Calculated properties

formula  system  theory  remark  isotropic ²⁷Al hyperfine coupling a [MHz]  axial ²⁷Al hyperfine coupling b (A∥ = a + 2b) [MHz]
wurtzite aluminum nitride  Y_{Al}-N_{i} complex, charge +2, spin 1/2, about C1 symmetry, nucleus: Al with 4 N at 1.82 to 1.96 Å, 2.79 Å from the atom with the most spin  hybrid DFT (HSE06)  the isotropic part lacks core polarization  26.4  7.52